DFT results

Compound	System	Theory	Energy of mixing from Zr2S3Se and Zr2S3Te as such sheets [meV/atom]
Zr₈S₁₂Te₃Se	nanosheet	PET-OMAD-S (machine-learned potential)	0.848